First-principles data

An ultrathin sheet of zirconium tin selenide (ZrSn₂Se₆) was studied in DFT (PBEsol), where its electron affinity (EA) equals 5.82 eV. Se substituting for I (site 2 of 2) in Na5BrI4 (I4/mmm) (1 in 12) was studied in DFT (PBEsol), where its energy of substitution equals 2.54 eV. Within PBEsol+D3(BJ), a germanium atom occupying an arsenic lattice site (Ge(As)) (site 2 of 2) in As2 Ga3 Sb1 (P31m) (1 in 12) is found to have a theoretical energy separation between the highest filled and lowest empty states of 0.000 eV. An indium atom occupying a molybdenum lattice site (In(Mo)) (site 2 of 2) in zirconium molybdenum sulfide (ZrMo₃S₈) (P6̄m2) (1 in 9) was studied in r2SCAN+D3(BJ), where its DOS near EF (about ±0.4 eV) equals 0.247 states/eV per atom. the Mo-Zn compound Mo₂Zn (P3̄m1) was studied in r2SCAN meta-GGA, where its lattice parameter a equals 4.437 angstrom, its c equals 2.657 angstrom, its D_calc equals 9.431 g/cc, its ⟨dNN⟩ equals 2.656 angstrom and its separation of the closest pair of atoms equals 2.655 angstrom. Within r2SCAN+SOC, the (112̄0) surface of La-Ag-Zn compound LaAg₂Zn (R3̄m) (6.9 Å film) is found to have a work function Φ of 3.51 eV. Within optB88-vdW, a tantalum atom occupying a palladium lattice site (Ta(Pd)) in kotulskite (PdTe) (P6₃/mmc) (1 in 16) (remark: doubtful: it includes the strain energy of another functional's geometry) is found to have an energy of substitution of 0.79 eV. Within r2SCAN meta-GGA, Al3 Co1 Cu2 Li2 Zr1 (Amm2) is found to have a D_calc of 4.720 g/cc, a ⟨dNN⟩ of 2.512 angstrom, a lattice parameter a of 2.854 angstrom, a b of 12.83 angstrom, a c of 7.150 angstrom and an average nearest-neighbor distance around Li (CN = 15) of 2.922 angstrom. Within DFT (PBEsol), CsHgBrI2 (P21/m) (remark: doubtful) is found to have a hole effective mass mh* harmonically averaged over directions of 1.384 m_e. A neutral gallium self-interstitial (Gaᵢ) in chromium gallium titanium selenide (Cr₃GaTiSe₈) (R3m) (26-atom cell) was studied in r2SCAN meta-GGA, where its displacement d_max of the most displaced host atom equals 0.234 angstrom. Within HSE06 hybrid DFT, the (10-10) surface of Y6MnAs2 (P-62m) (6.7 Å film) (remark: doubtful) is found to have a spin polarisation of the electronic states near the Fermi level of 1.50 %. Within DFT (PBEsol), the (11-20) surface of Ru2CoAg (P3m1) (8.1 Å film) is found to have a work function Φ of 4.41 eV.